First-principles data

According to r2SCAN meta-GGA, an In atom (bonded to 6 O; 3.95 Å from the defect) at interstitial H (charge -1; as H on metal; nearest metals In at 1.8 Å, Ga at 2.1 Å, Ga at 3.1 Å, Ga at 3.4 Å and Ga at 3.7 Å) in amorphous In-Ga-O with In:Ga = 1:2 (remark: such values missed their lab check, which had only other elements; a learned potential made the glass; usually not the lowest form at this charge) has a nuclear quadrupole interaction constant C_Q(¹¹⁵In) of 93 MHz and an asymmetry parameter η of the electric field gradient tensor of 0.77.
At the r²SCAN-D4//ωB97X-D3(BJ) level, the gas-phase dissociative electron attachment e⁻ + GaCl(NMe2) → GaCl⁻ + NMe2 (remark: not checked against measurements) shows a thermochemical reaction threshold ΔE(0 K) of 0.52 eV.
According to scalar-relativistic PBE0, a two-atom system of uncharged Ar and Pt in free space (ΔE = E_pair − ΣE_atom, lowest electronic state identified) (remark: not checked against measurements) has an interatomic potential at 0.3 Å of 8112.3 eV, an interatomic potential at 0.35 Å of 5448.2 eV, an interatomic potential at 0.4 Å of 3769.6 eV, an interatomic potential at 0.45 Å of 2662.4 eV, an interatomic potential at 0.5 Å of 1925.2 eV and an interatomic potential at 0.6 Å of 1076.3 eV.
According to rev-vdW-DF2//r²SCAN+rVV10, the etch step *GeF2 + HCl(g) → *GeF2-Cl + H (on 1 O) (HCl splitting its H-Cl bond) on fluorinated rutile GeO2(110), with 5.6 terminal F and 5.6 bridging F per nm² (at a site with one Ge that starts bonded to O at 1.84, O at 1.84, O at 1.86, O at 1.86, F at 1.92 and F at 1.92 Å, 1.07 nm² cell) (remark: not checked against measurements; other bonds change too; sensitive to the slab's thickness; the product isn't quite the equation's) has a ΔE‡_rev of 0.11 eV.
At the r²SCAN+rVV10 level, the 180° domain wall on (31-40) in wurtzite BeO (an IDB* with a kink every 3½ cells, whose step moves those kinks, at -2% biaxial strain across the polar axis) (remark: this method missed its lab check) shows an excess length normal to the domain wall of 2 pm.
At the r²SCAN ΔSCF on r²SCAN+rVV10 geometries level, an O atom (in CO2; bonded to C, and to 2 Zn of the surface) of reacted CO2 (turned into CHO3 (with OH from the slab, on In and Zn)) on amorphous InGaZnO4 with 6.9 OH groups/nm² (coverage 0.86 × 10¹⁴ cm⁻²) (remark: not checked against measurements; one small patch, and a learned potential made the glass; the surface is metastable, as it has a lower form; other products may be lower) shows an O 1s core-level shift (CLS) from the line of O bound to C in gas-phase CO2 of -4.36 eV, an O 1s initial-state shift vs. C-bound O in CO2(g) of -1.75 eV and a final-state term of ΔBE(O 1s) vs. gas-phase CO2 (reference O bonded to C) of -2.61 eV.
At the DFT (PBEsol) level, monoclinic Au2BaSb2 [P2_1/m] (DFT-r2SCAN optimised structure, b_0 < a_0 < c_0) (remark: without dispersion, so weakly bound layers or chains may lie too far apart) shows an average carrier speed at the Fermi level of 6.88 ×10⁵ m/s.
According to CCSD(T)//ωB97X-D3(BJ), the gas-phase dissociative electron attachment e⁻ + GeCl2(NCMe) → GeCl(NCMe)⁻ (as loosely held pieces) + Cl (NCMe: acetonitrile) (remark: not checked against measurements) has a thermochemical reaction threshold ΔE(0 K) of 2.68 eV.
At the HSE06-D3(BJ)//r²SCAN+rVV10 with a CCSD(T) cluster correction level, the reaction Cl* + H* → HCl(g) (recombinative desorption) at two bonded surface atoms (Ge-Cl and Ge-H) on otherwise H-terminated Si(110) (1.25 nm² surface cell) (remark: r2SCAN+rVV10 missed its lab check on barriers) shows a ΔE‡ of 2.25 eV, an energy barrier of the reverse surface reaction, from adsorbed products of 0.31 eV and a maximum uphill energy along the full pathway through desorption, from any state to any later one of 2.25 eV.
At the ωB97M(2)//PBE0-D3(BJ) level, the gas-phase reaction ZnMe(iPr) → ZnHMe + propene (remark: not checked against measurements) shows an enthalpy of activation at 298 K (one step) of 194.3 kJ mol⁻¹.
At the r²SCAN + Boltzmann transport level, Al-terminated θ-CuAl2(100) under a thin melt-quenched SiO2 layer (adlayer density 39 atoms/nm², ensemble average of 2 samples, crystal truncated with its outer layer 1.09 Å above the (Al) layer directly beneath, 2D cell area 115 Å²) (remark: this method missed its lab check on pure metals; a learned potential made the layer; the bare face reconstructs in this cell) shows a diffusivity of surface scattering, 1 - p (0 if perfectly specular) of 0.808, a direction-averaged (ρ − ρ_bulk)·d per surface of a thick film of 11.79 μΩ cm nm, a (ρ_film − ρ_0)·t/2 for a thick film with two identical surfaces, j ∥ [001] of 10.35 μΩ cm nm and a (ρ_film − ρ_0)·t/2 for a thick film with two identical surfaces, j ∥ [010] of 13.22 μΩ cm nm.
At the ωB97X-D3(BJ) level, gaseous Zr(NMe2)(OH)2⁻ (singlet, anion of: (dimethylamido)dihydroxozirconium) (remark: more diffuse functions might bind the anion more) shows a Hirshfeld partial charge on zirconium of -0.03 e, a net Hirshfeld charge on the dimethylamide ligand of -0.34 e and a Hirshfeld (stockholder) charge on each hydroxo group of -0.32 e.
According to DD-PBE0 on HSE06 geometries, the complex formed by a H interstitial and a H interstitial (H_i–H_i) in baddeleyite (O2Zr) (charge -1, spin 1/2, about C1 symmetry, nucleus: Zr with 7 O at 2.06 to 2.28 Å, 3.32 Å from the atom with the most spin) (remark: hardly checked against measurements for such a metal; this charge is never the stable one; the orbital term is left out, and may be large; the isotropic part lacks core polarization) has a ⁹¹Zr dipolar hyperfine term T (A∥ = a_iso + 2T) of -1.29 MHz.
According to PBE0-D3(BJ), the gas-phase reaction PBr2 → PBr + Br has a P-Br bond length to the leaving ligand in the reactant of 2.199 Å, a Σ(Wiberg-Mayer bond orders) to the leaving ligand of 1.10, a relaxed force constant of the bond that breaks of 222 N/m, a q_Bader(LG), reactant (LG = leaving group) of -0.36 e and an unrelaxed electronic dissociation energy of 284 kJ mol⁻¹.
According to rev-vdW-DF2, the formation of Al(CH3CH(CH2)CH3)I* and CH3CH(CH2)CH3* from Al(CH3CH(CH2)CH3)2I* on the Al3Ti(110) slab terminated by Al atoms (remark: this method missed its lab check; no saddle, as the path falls straight to the products; the top lies below the separated reactants or products) has an energy of the highest point on the proposed path relative to the adsorbed reactant of -0.08 eV and a maximum energy along the proposed reaction path, relative to the gas-phase reactant of -1.56 eV.
At the LAK on r²SCAN geometries level, the F-43m SiGe host with phosphorus incorporated at 3.7% of the germanium lattice positions (8.7×10²⁰ cm⁻³) (neutral dopants arranged periodically in an ordered alloy, fixed undoped r2SCAN cell, without spin-orbit interaction) (remark: not checked against measurements) shows a L-valley offset from the conduction band edge in the undoped material of 0.451 eV and a change in L-valley energy upon doping, measured from the conduction band edge of -0.035 eV.
At the r²SCAN on r²SCAN+rVV10 geometries level, a C atom (in CHO2; bonded to H and 2 O) of reacted HCOOH (split into CHO2 (on Si) and H (on Si)) on clean Si(100)-p(2×2) with buckled dimers (coverage 0.85 × 10¹⁴ cm⁻²) (remark: other products may be lower; less sure, as electrons probably drifted into a level that the hole pulls down) shows a C Bader charge (core-hole state, incl. hole charge) of 0.47 e and a core-hole-induced increase in the adsorbate's Bader electron count (overestimates CT) of 0.52.
According to dielectric-dependent range-separated hybrid r²SCAN, Se_S point defect in suspended monolayer 1T-SnS2 (remark: the defect holds the carrier little better than the perfect sheet does; a charge is only barely stable; such values missed their lab check) has a (2+/0) level relative to the valence band maximum of 0.60 eV, a (2+/0) level's depth below the conduction band minimum of 2.99 eV and a charge-state transition energy E(+2/0) on the absolute vacuum scale of -7.43 eV.
At the rev-vdW-DF2 with HSE06 band edges level, a Sn atom occupying an Al lattice site (Sn_Al) in YAG (Al5O12Y3) [Ia-3d] (Wyckoff 16a site with 6 O neighbours, mean distance 1.92 Å, chemical potentials set to the elemental phases) (remark: not checked against measurements) shows a defect formation energy with E_F halfway between the VBM and CBM of 4.21 eV and a lowest-formation-energy charge state at midgap of 1 e.
At the HSE06 on r²SCAN geometries level, a Zn atom (bonded to 4 O at 1.93 to 1.98 Å) in amorphous In-Ga-Zn-O (In:Ga:Zn = 3:1:2) (defect-free, melt-quenched sample 6) (remark: such values missed their lab check; a learned potential made the glass; the sign means little, as η is near 1) shows an electric quadrupole interaction constant C_Q(⁶⁷Zn) of -21.2 MHz.
According to PBE0-D3(BJ), the gas-phase reaction YCl2 → YCl + Cl (remark: not checked against measurements) has a bond dissociation energy at 298 K (as an enthalpy) of 493.7 kJ mol⁻¹ and a ΔS of reaction at T = 298 K and p = 1 bar of 100 J/(mol K).
According to HSE06 hybrid DFT, the complex formed by an As atom occupying a Si lattice site and a F atom occupying an O lattice site (As_Si–F_O) in low quartz (O2Si) (charge -1, spin 1/2, about C1 symmetry, nucleus: F with 1 Si at 1.58 Å, part of the defect, 2.83 Å from the atom with the most spin) (remark: this charge is never the stable one) has a Voronoi spin population of the atom of 0.032 electrons, a s-projected spin magnetization within the atom's PAW sphere of 0.002 electrons and an integrated p spin density inside the atomic PAW sphere of 0.005 electrons.
According to ωB97X-D3(BJ), gaseous Si(vinyl)Cl3⁻ (doublet, anion of: trichloro(vinyl)silane) has a Hirshfeld partial charge on silicon of 0.16 e, a Hirshfeld charge of the vinyl ligand of -0.25 e, a lowest Cl Hirshfeld atomic charge of -0.35 e, a maximum Hirshfeld partial charge among the Cl atoms of -0.24 e, a Si Hirshfeld spin population of 0.55 and a Hirshfeld spin population of the vinyl group of 0.05.
According to rev-vdW-DF2, the reaction Mo(CH2CHCH2)Cp(CO)2* → Mo(cyclo[CCHCHCHCH])(CH2CHCH2)(CO)2* + H* on Mo(110) precovered with 11.4 H per nm² (surface cell area 1.75 nm²) (remark: this method missed its lab check on clean surfaces' barriers; an adsorbed state may be short-lived) has an activation energy from the adsorbed reactant of 1.78 eV.
At the ωB97M-V//ωB97X-D3(BJ) level, gaseous WHF4⁻ (triplet, anion of: tetrafluorohydridotungsten) (remark: the singlet is spin-contaminated, so the true gap is probably about twice this) shows a singlet–triplet electronic energy gap (E_S − E_T) of 0.38 eV.
At the r²SCAN+rVV10 level, the reaction HfCp(NMe2)3 → Hf(C5H5)(NMe2)2* + NMe2* (HfCp(NMe2)3 = (cyclopentadienyl)tris(dimethylamido)hafnium) at a full inhibitor layer of iodoethane (bound by EtI → C2H4* + I* + ½ H2; 2.7 per nm²) on clean W(110) surface (1.48 nm² supercell) (remark: the inhibitors move aside, over an unknown barrier) shows a r‡(Hf–N) for the reacting atoms of 2.84 Å and a r‡(N–W) for the reacting atoms of 2.31 Å.
According to r²SCAN-D4//ωB97X-D3(BJ), gaseous Ga(PH3)⁻ (triplet, anion of: (phosphine)gallium) (remark: the singlet is spin-contaminated, so the true gap is probably about twice this) has a singlet–triplet electronic energy gap (E_S − E_T) of 0.12 eV.
According to a collision-limit estimate on CCSD(T)//PBE0-D3(BJ), the gas-phase reaction YH3 → YH2 + H (remark: not checked against measurements) has a log10 of the upper limit to the high-pressure-limit rate constant (s⁻¹) at 200 °C of -17.5, a log10 of the upper limit to the high-pressure-limit rate constant (s⁻¹) at 300 °C of -11.6 and a log10 of the upper limit to the high-pressure-limit rate constant (s⁻¹) at 400 °C of -7.5.
At the HSE06 on r²SCAN+rVV10 geometries level, charge-compensated Lu-doped tetragonal ZrO2 (P42/nmc) with Lu on 6.25% of cation sites and vacancies on 1.56% of O sites (coherent with the (001) plane of the polar phase at -2% biaxial strain, in its own most stable orientation, one SQS supercell (Zr30Lu2O63)) (remark: not checked against measurements) shows a calculated E_gap (counting any defect levels) of 5.53 eV.
At the ωB97M-V//ωB97X-D3(BJ) level, the gas-phase fragmentation of precursor ion [SiCl3(OCH2CF3)]⁺ to rearranged product ion [SiCl2(OCH2CF3)]⁺ by neutral loss of Cl (remark: not checked against measurements) shows a 0 K dissociation energy of 0.44 eV.
At the PBEsol on r²SCAN geometries level, cobalt interstitial in amorphous Si2N2O (midgap Fermi level) (remark: not checked against measurements; a learned potential made the glass; the guest binds to a flaw of the glass in some cells; this method may prefer other sites) shows a preferred charge state of 0.00 e.
According to r²SCAN+rVV10, polar orthorhombic (Pca21) HfO2 with Ba on 3.12% of the cation sites and compensating vacancies on 1.56% of the O sites (stress-free, one quasi-random Hf31BaO63 cell, uniform polarization reversal through the tetragonal structure) has a volume per cation site at the transition state of 33.62 Å3 and a calculated E_gap (at the transition state) of 4.50 eV.